1. tetragonal yttrium orthoniobate [I4_1/a, No. 88]: HSE formation energy -3.37 eV per atom
2. NaLiH6PtO6 [P3]: r²SCAN (remark: doubtful: it includes the strain energy of another functional's geometry) formation energy -1.22 eV per atom
3. HfNb8 [I4/mmm, No. 139]: HSE formation energy 0.04 eV per atom
4. AgBSe2 [C2/c, No. 15]: vdW-DF3-opt1 formation energy -0.04 eV per atom
5. Cd4PbSe5 [Imm2, No. 44]: HSE formation energy -0.68 eV per atom
6. HgMnSr2O2Se2 [Cm, No. 8]: WC (remark: doubtful: it includes the strain energy of another functional's geometry) formation energy -1.69 eV per atom
7. Y3N2 [P-3m1, No. 164]: HSE formation energy -1.46 eV per atom
8. GaYCO [P6_3mc, No. 186]: MS-B86bl formation energy -1.32 eV per atom
9. TaSbO [P2_1/c, No. 14]: LDA (remark: doubtful: it includes the strain energy of another functional's geometry) formation energy -1.18 eV per atom
10. WTi3O8 [Immm, No. 71]: r²SCAN formation energy -2.98 eV per atom
11. SnVS2Te2 [P3m1, No. 156]: rVV10 formation energy -0.37 eV per atom
12. NbTaAu2Ag4Se8 [P-4m2, No. 115]: PET-MAD-S 1.6 (machine-learned potential) formation energy -0.46 eV per atom
13. MgCa2NP [P4/mmm, No. 123]: HSE formation energy -0.99 eV per atom
14. LuK3Br6 [C2/m, No. 12]: r2SCAN+D3(BJ)-ATM (remark: doubtful: it includes the strain energy of another functional's geometry) formation energy -2.21 eV per atom
15. elpasolite Cs2NaLuBr6 [Fm-3m]: WC (remark: doubtful: it includes the strain energy of another functional's geometry) formation energy -2.10 eV per atom
16. Mo2TiSiC4 [P3m1, No. 156]: RPA@r2SCAN formation energy 0.23 eV per atom
17. Al2In3N5 [R3m, No. 160]: GGA-PBEsol formation energy -0.46 eV per atom
18. V3Ta2TiN6 [P3m1, No. 156]: OFR2 formation energy -1.41 eV per atom
19. Ru3NbSi4 [R3, No. 146]: optB88-vdW (remark: doubtful: it includes the strain energy of another functional's geometry) formation energy -0.42 eV per atom
20. MgCaS2 [P4/mmm, No. 123]: r²SCAN formation energy -1.99 eV per atom
21. Cs2CaCd2S4 [C2/m]: BLYP (remark: doubtful: it includes the strain energy of another functional's geometry) formation energy -1.20 eV per atom
22. LaIrGe2Sn [I4mm]: PET-OMat-S (machine-learned potential) formation energy -0.64 eV per atom
23. PdMg2O4 [Cmmm, No. 65]: RPA@r2SCAN formation energy -1.96 eV per atom
24. AlGeSb [R-3m, No. 166]: GGA-PBEsol formation energy 0.06 eV per atom